First-principles data

PBEsol gives Y₃Ge₇ in Cmmm a volume of 19.9 Å³/atom.
MS2 predicts that HfNi₃Si₄ in Pm (remark: doubtful: it includes the strain energy of another functional's geometry) has an energy of formation of -0.30 eV/atom.